Calculated properties

Formula & Symmetry & System & Functional & Remark & Surface energy [J/m²] \\
\hline
YScGe2 & Pmc21 & (110) surface, 9.4 Å film & HSE & doubtful: it includes the strain energy of another functional's geometry & 1.32 \\
cubic MgScRhPt(1 1 0) surface & No. 216 & slab thickness = 6.7 Å & GGA-PBEsol & - & 1.63 \\
CoNbGe2 & P4/nmm & (100) surface, 9.2 Å film & GGA-PBEsol & - & 2.06 \\
MgZn4S4Se & Imm2 & (100) surface, 5.8 Å film & GGA-PBEsol & - & 0.55 \\